DFT results

Within full matrix elements in PBEsol, on HSE06's bands, orthorhombic HoAlO3 is found to have an electron mobility from full matrix elements of 8 cm²/(V s).
CuZn2AlTe4 [I-42m, No. 121] was studied in full matrix elements in PBEsol, on HSE06's bands, where its electron mobility from full matrix elements equals 1200 cm²/(V s).
Be2Ge2As3P [C2, No. 5] was studied in full matrix elements in PBEsol, on HSE06's bands, where its electron mobility from full matrix elements equals 470 cm²/(V s) and its hole mobility from full matrix elements equals 850 cm²/(V s).
InGeO3 [P-31m, No. 162] was studied in full matrix elements in PBEsol, on HSE06's bands, where its electron mobility from full matrix elements equals 250 cm²/(V s).
ordered Sr0.25Ca0.75O [Cmmm, No. 65] (carriers: electrons) was studied in full matrix elements in PBEsol, on HSE06's bands, where its electron mobility from full matrix elements equals 58 cm²/(V s).
NaInCl4 [P2/c, No. 13] (carriers: electrons) was studied in full matrix elements in PBEsol, on HSE06's bands, where its electron mobility from full matrix elements equals 23 cm²/(V s).
β-Ga2Se3 [Cc] was studied in full matrix elements in PBEsol, on HSE06's bands, where its electron mobility from full matrix elements equals 470 cm²/(V s) and its hole mobility from full matrix elements equals 50 cm²/(V s).
Within full matrix elements in PBEsol, on HSE06's bands, NaTbSe2 [R-3m, No. 166] is found to have an electron mobility from full matrix elements of 42 cm²/(V s).
SrAuO2 [C2/m, No. 12] was studied in full matrix elements in PBEsol, on HSE06's bands, where its electron mobility from full matrix elements equals 34 cm²/(V s).
Within full matrix elements in PBEsol, on HSE06's bands, LiScO2 [I4_1/amd, No. 141] is found to have an electron mobility from full matrix elements of 67 cm²/(V s).
BaHfN2 [P4/nmm, No. 129] was studied in full matrix elements in PBEsol, on HSE06's bands, where its electron mobility from full matrix elements equals 84 cm²/(V s) and its hole mobility from full matrix elements equals 39 cm²/(V s).
Within full matrix elements in PBEsol, on HSE06's bands, SrZnO2 [Pnma, No. 62] is found to have an electron mobility from full matrix elements of 120 cm²/(V s).
Ga2SiTe [I-42d, No. 122] was studied in full matrix elements in PBEsol, on HSE06's bands, where its electron mobility from full matrix elements equals 280 cm²/(V s).
Within full matrix elements in PBEsol, on HSE06's bands, ordered In1.5Al0.5O3 [R-3, No. 148] is found to have an electron mobility from full matrix elements of 390 cm²/(V s) and a hole mobility from full matrix elements of 3 cm²/(V s).
AgInSnS4 [Imma, No. 74] was studied in full matrix elements in PBEsol, on HSE06's bands, where its electron mobility from full matrix elements equals 510 cm²/(V s).
Within full matrix elements in PBEsol, on HSE06's bands, ordered In0.25Al0.75N [Cm, No. 8] is found to have an electron mobility from full matrix elements of 770 cm²/(V s).